Simulation summary

HSE06 hybrid DFT predicts that Si at the Ga position in orthorhombic Al5Ga2P7 [Imm2, #44] (1-in-4 replacement) has a theoretical max. energy gap near E_F of 1.806 eV and a theoretical E_LUMO − E_HOMO of 0.000 eV.
DFT (PBEsol) gives rhombohedral AlCu6Co [R-3m, #166] a V/N of 12 Å³/atom.
DFT (PBEsol) gives monoclinic Cr2MnAg2S6 [C2/m, #12] a heat of formation of -0.5 eV/atom.
SevenNet-0 (machine-learned potential) predicts that tetragonal Al5ZrSc2 [I4/mmm, #139] has a shear modulus (VRH average) of 28.80 GPa, an E_VRH of 78.23 GPa, a single-crystal elastic constant C11 of 110.5 GPa, a single-crystal elastic constant C12 of 73.08 GPa, a single-crystal elastic constant C13 of 85.09 GPa and a single-crystal elastic constant C33 of 127.5 GPa.
HSE06 hybrid DFT gives a 2D sheet of YFBr2 a theoretical max. energy gap near E_F of 5.031 eV and a theoretical E_LUMO − E_HOMO of 5.031 eV.
BLYP gives monoclinic Ir3CuAg2Ni [Cm, #8] (remark: doubtful: it includes the strain energy of another functional's geometry) a heat of formation of 0.4 eV/atom.
DFT (PBEsol) predicts that Al at the Mn position in monoclinic SnMnNa2O4 [P2/m, #10] (1-in-4 replacement) has an energy of substitution of -2.9 eV.
HSE06 hybrid DFT predicts that a neutral Co vacancy in Sc3CoIn2 [P4/mmm] (24-atom cell, from the pure elements) (remark: doubtful: it includes the strain energy of another functional's geometry) has a formation enthalpy of 2.2 eV.
PBEsol0 predicts that Zn substituting for Li (6-fold site) in NaLi2CoF6 [R3] (1 in 8) (remark: doubtful) has a theoretical max. energy gap near E_F of 2.709 eV.
DFT (PBEsol) predicts that Cu at the Mn position in monoclinic MnCrV3 [C2/c, #15] (1-in-6 replacement) has an energy of substitution of 1.4 eV.
N12 predicts that the (110) surface of NaBi3O4Br2 [Amm2] (7.8 Å film) has an ionization potential (IP) of 5.2 eV.
r2SCAN meta-GGA gives monoclinic Pb3BiRu2 [C2/m, #12] a V/N of 26 Å³/atom.
r2SCAN meta-GGA predicts that Ti substituting for Ta in CuTa2O6 [Imm2] (1 in 8) has a total spin moment per cell of 3 μ_B and a maximum local spin moment of 0.673 μ_B.
vdW-DF3-opt1 predicts that monoclinic Zn2Au2Pd5 [C2/m, #12] (remark: doubtful: it includes the strain energy of another functional's geometry) has a heat of formation of -0.3 eV/atom.
HSE06 hybrid DFT gives a (10-11)-oriented rhombohedral Bi6Ca8Sr surface [R-3, #148] (t_film = 14.8 Å) an E_vac − E_CBM of 2.7 eV.
HSE12s predicts that the (11-20) surface of Fe2Co2Ni [R3m] (6.2 Å film) (remark: doubtful: it includes the strain energy of another functional's geometry) has a specific surface energy of 1.5 J/m^2.